ωB97X-D3(BJ) predicts that gaseous Al(OAc)3⁺ (doublet, rearranged, cation of: tris(acetato)aluminium) has a shortest Al-O distance of 1.837 Å. r2SCAN predicts that aluminum oxide (R-3c, No. 167) (corundum structure, uniaxial tension along [2-1-13], all other stress components relaxed) has a shortest Al-O distance (among the unstrained crystal's neighbours, at the highest stress) of 1.83 Å and a longest Al-O distance (among the unstrained crystal's neighbours, at the highest stress) of 2.33 Å.